| Crystal | Symmetry | System | Method | E_a for Sn diffusion (2% Sn-site vacancies, uMLIP-MD) [eV] |
|---|---|---|---|---|
| Sr7Sn10As12 | P2/m, #10 | element: Sn, temperature: 800, vacancies: 2 | PET-MAD, by classical dynamics | 0.83 |